Calculated properties

compound & symmetry & functional & volume [Å3/atom] \\
\hline
Fe$_9$Ga$_7$O$_{24}$ & P1, No. 1 & r2SCAN+U & 10 \\